First-principles data

Crystal, Space group, Theory, N(E) within ~0.2 eV of EF [states/eV per atom]
TiPdNi2Si4 (titanium palladium nickel silicide), "Pm, no. 6", LDA, 0.469